DFT results

Q: What does r2SCAN+rVV10 give for the reaction MoCl5 → MoCl4* + Cl* at a full inhibitor layer of butanethiol (bound by BuSH → C4H9S* + ½ H2; 5.6 per nm²), less one molecule per cell, on clean TiN(100) (simulation cell cross-section 1.78 nm²) (remark: other bonds change too; the inhibitors move aside, over an unknown barrier; the reference layer relaxed to a lower form)?
A: The reacting Mo-Cl distance at the transition state is 3.43 Å and the reacting Cl-Ti distance at the transition state is 2.32 Å.

Q: What does r2SCAN+rVV10 give for the reaction MoCl5 → MoCl4* + Cl* at a full inhibitor layer of pyridine (bound by pyridine → C5H4N* + H*; 3.8 per nm²), less one molecule per cell, on bare C54-TiSi2(001) (1.57 nm² cell) (remark: the inhibitors move aside, over an unknown barrier; the slab has a lower form)?
A: The reacting Mo-Cl distance at the transition state is 3.08 Å, the reacting Mo-Si distance at the transition state is 2.62 Å and the reacting Cl-Si distance at the transition state is 3.14 Å.

Task: estimate the r2SCAN+rVV10 result for the reaction MoCl5 → MoCl4* + Cl* at a full inhibitor layer of pinacolborane (bound by HBpin → BC6H12O2* + ½ H2; 2.6 per nm²) on bare Mo(110) (1.54 nm² cell) (remark: an unconfirmed saddle).
Answer: reacting Mo-Cl distance at the transition state (shorter of two) 2.57 Å and reacting Mo-Cl distance at the transition state (longer of two) 3.93 Å

Task: estimate the r2SCAN+rVV10 result for the reaction MoCl5 → MoCl4* + Cl* at a full inhibitor layer of (dimethylamino)trimethylsilane (bound by SiMe3(NMe2) → SiC5H14N* + ½ H2; 1.8 per nm²), less one molecule per cell, on bare Pt(111) (1.67 nm² cell) (remark: an unconfirmed saddle).
Answer: reacting Mo-Cl distance at the transition state 3.47 Å, reacting Mo-Pt distance at the transition state 2.50 Å and reacting Cl-Pt distance at the transition state 2.32 Å